* calcium copper antimonide (CaCuSb2) in P4/nmm: HSE electronic DOS in a window of about ±0.2 eV centered on the Fermi energy 0.347 states/eV per atom